Computed values

Formula  Symmetry  System  Functional  Remark  Result
Nb2Ni  I4/mcm  +0.8% biaxial strain in the (100) plane  PBEsol  -  V/N 15.4 Å^3/atom
Mg2Cs2PSb  P4mm  -  PBEsol  -  hole conductivity effective mass (directional harmonic mean) 0.579 m_0; polycrystalline shear modulus in the Voigt-Reuss-Hill approximation 15.48 GPa; polycrystalline Young's modulus (Hill) 37.19 GPa; C11 54.72 GPa; C12 6.59 GPa
Sn7GeAs8Se8  P2  at 2 GPa  r2SCAN+D3(BJ)  -  V/N 26.8 Å^3/atom
Zr6CSb  R-3  -  HSE06  without LO-TO splitting  top zone-centre optical mode 617 1/cm